crystal; case; functional; remark; activation energy from the adsorbed state [eV]; ETS (relative to separated reactants) [eV]
H/Si(110) at a coverage of one H on every top-layer Si atom; "etch step (*Si)SiF3 + HCl(g) → *SiH + SiClF3(g) (HCl breaking the last Si-Si back bond; once the site has reacted with 2 HF), 1.25 nm² cell"; r2SCAN+rVV10; "this method missed its lab check on barriers; a lower path may exist"; 2.69; 2.51